{"compound": "Cu8O2SeS", "space_group": "F-43m, No. 216", "system": "-1% (001) biaxial strain", "method": "PET-OMat-S (machine-learned potential)", "atomic volume [A^3/atom]": 17}
{"compound": "Si", "space_group": "P43212, No. 96", "method": "PBE", "low-frequency dielectric constant": 23, "experiment": "Si (Fd-3m): static permittivity = 11.9 (DC)"}
{"compound": "Ba2ScTaO6", "space_group": "Pmm2, No. 25", "system": "uniaxial strain ε = +3% along [100]", "method": "PBE", "remark": "doubtful", "electron band mass [m₀]": 0.52}
{"compound": "Bi-IV", "method": "PBEsol", "maximum distance from Bi to its first-shell neighbors [Å]": 3.704}
{"compound": "Ag5In4Sn", "space_group": "Cm, No. 8", "system": "+2% (010) biaxial strain", "method": "r²SCAN", "atomic volume [A^3/atom]": 22}
{"compound": "CaSrTi2O6", "space_group": "Pmm2, No. 25", "system": "+2.25% strain along the [100] axis, no transverse cell relaxation", "method": "PBE", "average nearest-neighbor distance [Å]": 2.022, "shortest center-to-vertex distance in the Ca coordination polyhedron [Å]": 2.424, "maximum distance from Ca to its first-shell neighbors [Å]": 2.432}
{"compound": "NbMg", "space_group": "Pm-3m", "method": "MACE-MPA-0 (machine-learned potential)", "remark": "doubtful: the cell is unstable against strain in DFT", "elastic stiffness constant C11 [GPa]": 64.08, "elastic stiffness constant C12 [GPa]": 129.3, "elastic stiffness constant C44 [GPa]": 105.9}
{"compound": "MnPtAs", "space_group": "F-43m", "system": "spins alternating (111) planes", "method": "PBEsol", "atomic volume [A^3/atom]": 17}
{"compound": "SnPtSe4", "space_group": "P-3m1, No. 164", "method": "PBEsol", "remark": "doubtful: it includes the strain energy of another functional's geometry", "ΔE_f [eV per atom]": -0.3}
{"compound": "ScGe2SbS5", "system": "atomically thin sheet, uniaxial Δa/a_0 = +2%, with a the shortest lattice vector", "method": "PBE", "remark": "doubtful", "ionisation energy [eV]": 6.5}
{"compound": "Ir4GeSi3", "space_group": "Pm, No. 6", "method": "r²SCAN", "electronic DOS in a window of about ±0.2 eV centered on the Fermi energy [states/eV per atom]": 0.465}
{"compound": "Hf3Nb2O10", "space_group": "I4/mmm", "system": "-2.4% biaxial strain in the (001) plane", "method": "PBEsol", "remark": "doubtful: the average over energy may be far from the value at the Fermi level itself, and can even change the other way", "electronic DOS in a window of about ±0.4 eV centered on the Fermi energy [states/eV per atom]": 0.520}
{"compound": "TaS2", "system": "sheet", "method": "SevenNet-l3i5 (machine-learned potential)", "in-plane ⟨Y_2D⟩ [N/m]": 76.03}
{"compound": "Ti4MoN5", "space_group": "C2/m", "method": "PET-OMAD-S (machine-learned potential)", "atomic volume [A^3/atom]": 9}
{"compound": "In5P4As", "space_group": "R3m", "method": "PET-MAD-S 1.6 (machine-learned potential)", "atomic volume [A^3/atom]": 26}
{"compound": "IrCoNi2Si4", "space_group": "Pm, No. 6", "system": "+1.5% (001) biaxial strain", "method": "MACE-MPA-0 (machine-learned potential)", "atomic volume [A^3/atom]": 13}
{"compound": "Al2PAs", "space_group": "Cm, No. 8", "method": "PET-OMat-S (machine-learned potential)", "ΔE_f [eV per atom]": -0.6}
{"compound": "Ti4AlN3 MAX phase", "system": "+2% (0001) biaxial strain", "method": "PET-OMAD-S+D3(BJ) (machine-learned potential)", "strain energy [meV/atom]": 9.861, "average in-plane stress (tensile positive) [GPa]": 7.177}
{"compound": "Zn2InAlO5", "space_group": "P63/mmc, No. 194", "system": "+2% (0001) biaxial strain", "method": "r²SCAN", "atomic volume [A^3/atom]": 12}
{"compound": "Na3V2FeO6", "space_group": "C2/m", "method": "PBE+U", "ΔE_f [eV per atom]": -2.2}
{"compound": "CoNiAs2", "space_group": "P-3m1, No. 164", "method": "PBE", "electronic DOS in a window of about ±0.2 eV centered on the Fermi energy [states/eV per atom]": 0.675, "mean magnitude of the group velocity on the Fermi surface [10⁵ m/s]": 4.373}
{"compound": "Al7P2As5", "space_group": "R3m, No. 160", "method": "LDA", "directionally averaged hole effective mass (harmonic mean) [m₀]": 0.259}
{"compound": "2H-SiC", "space_group": "P63mc", "method": "LDA", "Debye characteristic temperature from elastic data [K]": 1175, "experiment": "SiC (phase not stated): Debye temperature = 1200 K (298 K)"}
{"compound": "1T-SnSSe", "system": "-0.5% (0001) biaxial strain", "method": "PET-OMAD-S+D3(BJ) (machine-learned potential)", "strain energy [meV/atom]": 0.438, "average in-plane stress (tensile positive) [GPa]": -0.602}